First-principles data

| Crystal | Symmetry | Case | Functional | Remark | Result | lab value |
|---|---|---|---|---|---|---|
| Ba2AuN | #160 | (11-20) surface, 4.0 Å thick | PBEsol+D3(BJ) | doubtful: it includes the strain energy of another functional's geometry | surface energy σ 0.69 J/m^2 | - |
| InSbSSe<sub>2</sub> | - | neutral Se-site vacancy (next to 3 Sb) in a sheet, 35-atom cell, from the pure elements | LDA | doubtful: it includes the strain energy of another functional's geometry | formation energy E<sub>f</sub> 1.83 eV | - |
| Sc2FeCo3 | P63/mmc | (10-10) surface, 4.2 Å film | PBEsol+SOC | - | net magnetic moment μ 0.86 μB/atom | - |
| Zr<sub>4</sub>Bi<sub>3</sub> | I-43d | neutral Zr-site vacancy, 28-atom cell | r2SCAN+SOC | - | density of states within about 0.4 eV of the Fermi energy 0.722 states/eV per atom | - |
| AgSe<sub>3</sub>I | Pmna | substitutional Br impurity at the Se site (3-fold site), 1 in 24 | r2SCAN | - | substitutional energy 0.66 eV | - |
| ZrAg<sub>2</sub> | I4/mmm | (100)-oriented surface, 3.5 Å film | PET-OMAD-S (machine-learned potential) | - | surface energy σ 1.72 J/m^2 | - |
| inverse spinel NiFe2O4 | Imma | - | PBEsol | doubtful | density of states within about 0.4 eV of the Fermi energy 0.556 states/eV per atom; spin polarization ratio near the Fermi energy -80.48 %; largest local spin magnetic moment μ<sub>spin</sub> 3.221 Bohr magnetons | NiFe2O4 (inverse spinel, Fd-3m): ordered moment = 4.73 μB (for Fe, octahedral B site, neutron diffraction) |
| K2NiF4-type Ca<sub>2</sub>SiO<sub>4</sub> | - | - | PBEsol | - | enthalpy of formation -3.03 eV atom⁻¹ | Ca2SiO4 (orthorhombic): formation enthalpy = -2318 kJ/mol |
| RaCa<sub>2</sub>Sb<sub>2</sub> | P-3m1 | (11-20)-oriented surface, 10.3 Å film | HSE06 | - | calculated E<sub>g</sub>^dir 1.755 eV | - |
| Ti2In5 | P4/mbm | (100) surface, 14.9 Å film | r2SCAN+rVV10 | - | density of states within about 0.2 eV of the Fermi energy 0.815 states/eV per atom | - |
| VMoO<sub>5</sub> | P4/n | substitutional Au impurity at the Mo site, 1 in 4 | vdW-DF-cx | doubtful: it includes the strain energy of another functional's geometry | substitutional energy 6.48 eV | - |
| Nb2RhS6 | C2/m | sheet, 2 layers | WC | - | density of states within about 0.2 eV of the Fermi energy 0.318 states/eV per atom | - |